According to ωB97M-V/SMD//B3LYP-D4, the aqueous-phase intermediate of Si-Ge bond breaking in cluster SiH3-GeH3 (SiGe model) by H2O, H3PO4-assisted (3 further explicit waters, etchant at 1 mol/L, direct path with no adduct; at this point: with the bond broken and a new group on the center) has an intrinsic atomic orbital charge on the central Si of 1.01 e, an intrinsic atomic orbital charge on the leaving Ge of -0.32 e and a Si-O Wiberg bond order (new bond) of 0.71.
According to ωB97M-V/SMD//B3LYP-D4, the third transition state in the aqueous cleavage of the Si-Ge bond of SiF3-Ge(SiH3)3 (a cluster model of SiGe) by OH⁻ (3 further explicit waters, etchant at 1 mol/L, associative path; at this point: Si-O forms) has an intrinsic atomic orbital charge on the central Si of 2.09 e, an intrinsic atomic orbital charge on the leaving Ge of -0.61 e and a Si-O Wiberg bond order (forming bond) of 0.08.
According to ωB97M-V/SMD//B3LYP-D4, the fourth transition state in the aqueous cleavage of the Si-Si bond of SiF3-SiH2SiH3 (a cluster model of silicon) by F⁻ (3 further explicit waters, etchant at 1 mol/L, associative path; at this point: 2 H transfers) has an intrinsic atomic orbital charge on the central Si of 2.08 e and an intrinsic atomic orbital charge on the leaving Si of -0.33 e.
According to ωB97M-V/SMD//B3LYP-D4, the third transition state in the aqueous cleavage of the Si-H bond of SiH3-H by OH⁻ with N(CH3)4⁺ (3 further explicit waters, etchant at 1 mol/L, its parts already together, associative path; at this point: H transfer) has an intrinsic atomic orbital charge on the central Si of 1.01 e and an intrinsic atomic orbital charge on the leaving H of -0.45 e.
At the ωB97M-V/SMD//B3LYP-D4 level, the intermediate in the aqueous cleavage of the Si-Ge bond of SiH(OH)2-GeH3 (a cluster model of SiGe) by acid hydrolysis with H3O⁺ (3 further explicit waters, etchant at 1 mol/L, direct path with no adduct; at this point: with the bond broken and a new group on the center) shows an intrinsic atomic orbital charge on the central Si of 1.70 e and an intrinsic atomic orbital charge on the leaving Ge of -0.30 e.
At the ωB97M-V/SMD//B3LYP-D4 level, the second intermediate in the aqueous cleavage of the Si-Si bond of Si(SiH3)F2-SiH3 (a cluster model of silicon) by HF2⁻ (2 further explicit waters, etchant at 1 mol/L, associative path; at this point: with the bond broken and a new group on the center) shows an intrinsic atomic orbital charge on the central Si of 1.65 e and an intrinsic atomic orbital charge on the leaving Si of -0.24 e.
At the ωB97M-V/SMD//B3LYP-D4 level, the third transition state in the aqueous cleavage of the Si-Si bond of SiH(SiH3)(OH)-SiH3 (a cluster model of silicon) by F⁻ with NH4⁺ (3 further explicit waters, etchant at 1 mol/L, its parts already together, associative path; at this point: H transfer) shows an intrinsic atomic orbital charge on the central Si of 1.27 e and an intrinsic atomic orbital charge on the leaving Si of -0.08 e.
According to ωB97M-V/SMD//B3LYP-D4, the third transition state in the aqueous cleavage of the Si-Si bond of Si(OH)3-SiF3 (a cluster model of silicon) by F⁻ (3 further explicit waters, etchant at 1 mol/L, associative path; at this point: Si-O forms and H transfer) has an intrinsic atomic orbital charge on the central Si of 1.96 e and an intrinsic atomic orbital charge on the leaving Si of 1.38 e.
At the ωB97M-V/SMD//B3LYP-D4 level, the third transition state in the aqueous cleavage of the Si-H bond of SiH(OH)2-H by F⁻ (3 further explicit waters, etchant at 1 mol/L, associative path; at this point: H transfer) shows an intrinsic atomic orbital charge on the central Si of 1.69 e and an intrinsic atomic orbital charge on the leaving H of -0.46 e.
At the ωB97M-V/SMD//B3LYP-D4 level, the third transition state in the aqueous cleavage of the Si-H bond of SiH(GeH3)(OH)-H (a cluster model of SiGe) by F⁻ (3 further explicit waters, etchant at 1 mol/L, associative path; at this point: 2 H transfers) shows an intrinsic atomic orbital charge on the central Si of 1.32 e and an intrinsic atomic orbital charge on the leaving H of -0.48 e.